Mg3AuN (Pm-3m) / DFT-HSE06 / DOS within ~0.4 eV of E_F 0.269 states/eV per atom
4H-Ag (P63/mmc), Zn substituting for Ag (site 2 of 2), 1 in 36 / DFT-r2SCAN / DOS within ~0.4 eV of E_F 0.241 states/eV per atom
Hf3Zr4CN6 (P1), neutral Zr vacancy (site 2 of 4), 28-atom cell / r2SCAN+SOC / DOS within ~0.4 eV of E_F 0.249 states/eV per atom
Fe2CrO5 (C2/c), neutral O vacancy (next to 1 Cr and 3 Fe), 48-atom cell / DFT-PBEsol / DOS within ~0.4 eV of E_F 0.711 states/eV per atom / spin polarization around the Fermi energy 1.29 % / total spin magnetic moment of the cell 0.104 μ_B / largest atomic spin magnetic moment 2.044 μ_B
CsCl-type ruthenium monosilicide, point defect Ag_Ru, 1 out of 16 / DFT-r2SCAN / DOS within ~0.4 eV of E_F 0.253 states/eV per atom
rock-salt indium arsenide, point defect Te_As, 1 out of 16 / DFT-r2SCAN (remark: doubtful) / DOS within ~0.4 eV of E_F 0.524 states/eV per atom
RhPt3 (I4/mmm), point defect Fe_Rh, 1 out of 8 / r2SCAN+rVV10 / DOS within ~0.4 eV of E_F 1.254 states/eV per atom / spin polarization around the Fermi energy 0.47 % / total spin magnetic moment of the cell 16.78 μ_B / largest atomic spin magnetic moment 3.537 μ_B
Be12Au (I4/mmm), point defect In_Au, 1 out of 4 / optB86b-vdW / DOS within ~0.4 eV of E_F 0.253 states/eV per atom
IrRh2Pt12 (I4/m) / vdW-DF / DOS within ~0.4 eV of E_F 1.551 states/eV per atom
ordered InSb2Te0.5Se3.5 (Pm) / rev-vdW-DF2 / DOS within ~0.4 eV of E_F 0.376 states/eV per atom / alloy formation enthalpy from the R-3m parent compounds InSb2Te4 and InSb2Se4 -3.381 meV per atom
ordered Sc4.5In1.5N (P-3m1) / DFT-r2SCAN / DOS within ~0.4 eV of E_F 0.799 states/eV per atom
Zr6NbRh5 (Immm) / HISS / DOS within ~0.4 eV of E_F 0.538 states/eV per atom
Fe3Ni3Pd2 (Cmmm) / optPBE-vdW / DOS within ~0.4 eV of E_F 0.859 states/eV per atom / spin polarization around the Fermi energy -57.03 % / largest atomic spin magnetic moment 2.830 μ_B
Hf5Sb3 (Fmmm), neutral point defect v_Sb (10-fold site), 32-atom simulation cell / DFT-HSE06 / DOS within ~0.4 eV of E_F 0.486 states/eV per atom
alpha-titanium(III) oxide, point defect C_O, 1 out of 24 / DFT-HSE06 / DOS within ~0.4 eV of E_F 0.062 states/eV per atom
ordered Ta1.5Nb0.5WRu (Pmm2), neutral point defect v_Ru, 32-atom simulation cell / DFT-PBEsol / DOS within ~0.4 eV of E_F 0.548 states/eV per atom
HfPt2Si2 (I4/mmm) / TPSS / DOS within ~0.4 eV of E_F 0.519 states/eV per atom
La2CuO4 (Cmce) / HSE12 / DOS within ~0.4 eV of E_F 0.098 states/eV per atom
IrNiO4 (I41md) / DFT-r2SCAN / DOS within ~0.4 eV of E_F 0.453 states/eV per atom / spin polarization around the Fermi energy 15.73 % / largest atomic spin magnetic moment 1.093 μ_B
ScZrN2 (P4/mmm), point defect W_Sc, W doping level: 25% / DFT-PBEsol / DOS within ~0.4 eV of E_F 0.305 states/eV per atom
Hf5GaSb3 (P63/mcm) / optB88-vdW / DOS within ~0.4 eV of E_F 0.423 states/eV per atom
A15 triniobium aluminide, point defect Li_Al, Li doping level: 6.25% / DFT-r2SCAN / DOS within ~0.4 eV of E_F 1.188 states/eV per atom
Ti8Al2CN3O2 (Cm) / r2SCAN+rVV10 / DOS within ~0.4 eV of E_F 0.391 states/eV per atom
Ti5Co6Ni (Immm) / DFT-r2SCAN / DOS within ~0.4 eV of E_F 0.732 states/eV per atom
MoPt6Ni5 (Cmmm) / DFT-r2SCAN / DOS within ~0.4 eV of E_F 0.955 states/eV per atom / spin polarization around the Fermi energy -43.79 % / largest atomic spin magnetic moment 0.888 μ_B
Li3Tl (Fm-3m) / DFT-HSE06 / DOS within ~0.4 eV of E_F 0.345 states/eV per atom
ScNi2Au (P4/mmm), neutral point defect v_Sc, 32-atom simulation cell / DFT-PBEsol / DOS within ~0.4 eV of E_F 0.717 states/eV per atom
chromium (Pm-3n), point defect Ta_Cr (14-fold site), 1 out of 32 / HISS / DOS within ~0.4 eV of E_F 0.386 states/eV per atom
TiCu8 (I4/mmm) / DFT-r2SCAN / DOS within ~0.4 eV of E_F 0.617 states/eV per atom
Pt5Ag7 (Pm) / r2SCAN+SOC / DOS within ~0.4 eV of E_F 0.466 states/eV per atom
Fe4Pt3Ni5 (Pm), neutral point defect v_Ni (site 3 of 3), 24-atom simulation cell / HISS (remark: doubtful: the cells may be in different spin or electronic states, so their differences needn't come from the stated change) / DOS within ~0.4 eV of E_F 0.228 states/eV per atom / spin polarization around the Fermi energy -32.38 % / total spin magnetic moment of the cell 37.03 μ_B / largest atomic spin magnetic moment 3.547 μ_B
ruthenium (R-3m) / DFT-PBEsol / DOS within ~0.4 eV of E_F 0.875 states/eV per atom